Calculated properties

GaMe3 adsorbed on Ru(0001), with a quarter layer of O in hcp hollows (2×2), adsorbed as the whole molecule, 0.99 per square nanometre by r²SCAN+rVV10 (remark: at best metastable, as a reacted form is lower in r2SCAN+rVV10) -> shortest Ga(adsorbate)-O(surface) bond length 2.12 angstrom, shortest H(adsorbate)-Ru(surface) bond length 2.00 angstrom, largest change in d(Ga–C) from the free to the adsorbed molecule 0.070 angstrom, largest change in d(C–H) from the free to the adsorbed molecule 0.034 angstrom